bare Ir(111) surface, surface Ir atom (bonded to 9 Ir, and to Mo of the adsorbate; 0.2 Å above the adsorbate-free surface's top heavy atom) beside intact adsorbed MoF6, coverage = 0.98/nm2 / r2SCAN on r2SCAN+rVV10 geometries (remark: partly dissociated, with a bond stretched by over 18%) / Bader charge on Ir in the ground state -0.26 e / QTAIM charge of Ir in the presence of the core hole, including the hole's charge -0.39 e